* monoclinic Mn₂PbBr₆ (space group C2/m), isolated sheet, 2 layers: rVV10 (remark: doubtful) hole mass (harmonic mean over directions) 0.832 m_e
* orthorhombic SiP₂ (space group Pnma), isolated sheet, 2 layers: rVV10 hole mass (harmonic mean over directions) 2.744 m_e
* monoclinic Sc₄N₂Se₃ (space group C2/m): r2SCAN+SOC hole mass (harmonic mean over directions) 0.503 m_e
* Cs3H2F (space group I4/mmm): DFT (PBEsol) hole mass (harmonic mean over directions) 0.803 m_e, shear modulus (Hill average) 8.61 GPa, Young's modulus (Hill average) 21.43 GPa, elastic constant C11 24.58 GPa, elastic constant C12 12.29 GPa